First-principles data

* In₆AsP₂Sb₃ (C2/m): PBEsol+D3(BJ) density of states within about 0.4 eV of the Fermi level 0.483 states/eV per atom
* SnInAlSrO₆ (R3): HSE06 hybrid DFT calculated band gap 4.5 eV
* AuSeH (P-1): SCAN (remark: doubtful: it includes the strain energy of another functional's geometry) formation energy -0.1 eV per atom
* GaLuZnSe₂STe (P1): PBEsol+U electron effective mass 0.53 electron masses
* ZnPd₅Nb (P4/mmm): DFT-LDA formation energy -0.4 eV per atom
* Mn₂CoFe₃ (P4/mmm), P = 5 GPa: DFT (PBEsol) (remark: doubtful) volume 10 Å³ per atom
* LiLaO₂ (R-3m): r2SCAN meta-GGA density 4.133 g/cm³, mean distance to the nearest neighbour 1.946 Å, lattice constant a 3.768 Å, lattice constant c 17.44 Å, mean distance from the Li site to its 2 nearest neighbours 1.778 Å
* SrCa₂Br₆ (P-62m): LAK (remark: doubtful: it includes the strain energy of another functional's geometry) formation energy -2.4 eV per atom
* ordered GaSe₀.₅S₀.₅ (P3m1), uniaxial [1-100] strain of +1.5%: HSE06+D3(BJ) volume 22 Å³ per atom
* WCu6Sn (P4/mmm), on the lattice of WRh6Sn: optB86b-vdW density of states within about 0.2 eV of the Fermi level 0.690 states/eV per atom
* Al₂CdGeSbAs₃ (Cm): DFT (PBEsol) bulk modulus 62 GPa
* PdK₂H₆ (Fm-3m), at the lattice parameters of Rb₂PdH₆: HSE06 hybrid DFT calculated band gap 4.5 eV